Computed values

Compound; System; Functional; Remark; Result
low-density a-InGaZnO4 model with ρ = 4.75 g·cm⁻³; O atom (bonded to 2 In and 1 Ga at 1.82 to 2.18 Å), melt-quench model no. 7, without defects; HSE06 on r2SCAN geometries; "such values missed their lab check; a learned potential made the glass"; nuclear quadrupole coupling constant C_Q of ¹⁷O 4.64 MHz
amorphous multicomponent oxide with In, Ga and Zn cations in a mole ratio of 1:1:4; "O atom (bonded to 1 In and 3 Zn; 3.63 Å from the defect) at an O vacancy (charge +2; the missing O was bonded to 1 In, 1 Ga and 1 Zn; nearest metals In at 2.3 Å, Zn at 2.5 Å, Ga at 2.7 Å, In at 3.4 Å and In at 3.5 Å)"; HSE06 on r2SCAN geometries; "such values missed their lab check; a learned potential made the glass"; nuclear quadrupole coupling constant C_Q of ¹⁷O 3.04 MHz
amorphous In-Zn-O with In:Zn = 1:3; "O atom (neighbours Zn at 1.90 Å (which has 4 O), Zn at 1.92 Å (4 O), Zn at 2.01 Å (4 O), In at 2.36 Å (6 O); H at 2.27 Å; 2.27 Å from the defect) at interstitial H (charge -1; as H on metal; nearest metals Zn at 1.6 Å, Zn at 1.7 Å, In at 2.7 Å, Zn at 2.7 Å and In at 2.8 Å)"; LAK on r2SCAN geometries; "such values missed their lab check; a learned potential made the glass; usually not the lowest form at this charge"; "nuclear quadrupole coupling constant C_Q of ¹⁷O 3.08 MHz; quadrupole asymmetry parameter η 0.37"
amorphous multicomponent oxide with In, Ga and Zn cations in a mole ratio of 1:3:2; "O atom (neighbours Ga at 1.80 Å (which has 4 O), Zn at 1.99 Å (4 O), In at 2.06 Å (4 O); 2.81 Å from the defect) at interstitial H (charge -1; as H on metal; nearest metals In at 1.8 Å, Ga at 2.7 Å, Ga at 2.7 Å, Zn at 2.8 Å and Zn at 2.9 Å)"; LAK on r2SCAN geometries; "such values missed their lab check; a learned potential made the glass; usually not the lowest form at this charge"; "nuclear quadrupole coupling constant C_Q of ¹⁷O 3.85 MHz; quadrupole asymmetry parameter η 0.61"
amorphous In-Ga-Zn oxide (In:Ga:Zn = 4:2:3); "O atom (bonded to 1 In, 1 Ga and 2 Zn; 3.78 Å from the defect) at an O vacancy holding two H (charge +2; as one H on metal and a hydroxyl; the missing O was bonded to 3 In and 1 Zn; nearest metals In at 2.0 Å, Zn at 2.1 Å, In at 2.3 Å, In at 2.7 Å and Ga at 3.1 Å)"; LAK on r2SCAN geometries; "such values missed their lab check; a learned potential made the glass"; nuclear quadrupole coupling constant C_Q of ¹⁷O 1.58 MHz
amorphous multicomponent oxide with In, Ga and Zn cations in a mole ratio of 4:1:1; "O atom (bonded to 3 In and 1 Zn; 2.69 Å from the defect) at an O vacancy holding two H (charge 0; as two H on metals; the missing O was bonded to 3 In and 1 Zn; nearest metals In at 2.1 Å, In at 2.1 Å, In at 2.1 Å, In at 3.3 Å and In at 3.8 Å)"; LAK on r2SCAN geometries; "such values missed their lab check; a learned potential made the glass; includes a lasting rearrangement of the glass"; nuclear quadrupole coupling constant C_Q of ¹⁷O 2.01 MHz
amorphous multicomponent oxide with In, Ga and Zn cations in a mole ratio of 2:1:1; "O atom (bonded to 3 In and 1 Ga; 2.73 Å from the defect) at interstitial H (charge +1; as a hydroxyl; nearest metals Ga at 2.3 Å, In at 2.4 Å, Ga at 2.5 Å, Ga at 2.8 Å and In at 3.0 Å)"; LAK on r2SCAN geometries; "such values missed their lab check; a learned potential made the glass"; nuclear quadrupole coupling constant C_Q of ¹⁷O -1.59 MHz
amorphous In-Ga-O with In:Ga = 3:1; "O atom (bonded to 3 In; to 4 In without the defect; 2.96 Å from the defect) at interstitial H (charge -1; as H on metal; nearest metals In at 1.8 Å, In at 2.0 Å, Ga at 2.4 Å, In at 2.9 Å and In at 3.5 Å)"; HSE06 on r2SCAN geometries; "such values missed their lab check; a learned potential made the glass; usually not the lowest form at this charge; includes a lasting rearrangement of the glass; the sign means little, as η is near 1"; nuclear quadrupole coupling constant C_Q of ¹⁷O 2.61 MHz
amorphous multicomponent oxide with In, Ga and Zn cations in a mole ratio of 3:1:2; "O atom (bonded to 2 In, 1 Ga and 1 Zn; 2.87 Å from the defect) at an O vacancy holding one H (charge +1; as H on metal; the missing O was bonded to 3 In; nearest metals In at 2.0 Å, In at 2.0 Å, In at 2.2 Å, Ga at 3.5 Å and Zn at 3.7 Å)"; r²SCAN; "such values missed their lab check; a learned potential made the glass"; "nuclear quadrupole coupling constant C_Q of ¹⁷O 2.83 MHz; quadrupole asymmetry parameter η 0.52"
amorphous In-Ga-Zn oxide (In:Ga:Zn = 1:1:2); O atom (bonded to 2 In and 2 Zn at 1.95 to 2.21 Å), defect-free, quenched sample 6; LAK on r2SCAN geometries; "such values missed their lab check; a learned potential made the glass"; nuclear quadrupole coupling constant C_Q of ¹⁷O 2.38 MHz
amorphous multicomponent oxide with In, Ga and Zn cations in a mole ratio of 2:2:1; O atom (bonded to 1 In, 2 Ga and 1 Zn at 1.88 to 2.28 Å), melt-quench model no. 3, without defects; HSE06 on r2SCAN geometries; "such values missed their lab check; a learned potential made the glass"; nuclear quadrupole coupling constant C_Q of ¹⁷O 3.05 MHz
amorphous multicomponent oxide with In, Ga and Zn cations in a mole ratio of 3:1:1; "O atom (bonded to 1 In and 2 Ga; 3.60 Å from the defect) at interstitial H (charge +1; as a hydroxyl; nearest metals Ga at 2.4 Å, Zn at 2.7 Å, Zn at 2.8 Å, Zn at 2.9 Å and Ga at 3.0 Å)"; HSE06 on r2SCAN geometries; "such values missed their lab check; a learned potential made the glass"; nuclear quadrupole coupling constant C_Q of ¹⁷O 5.25 MHz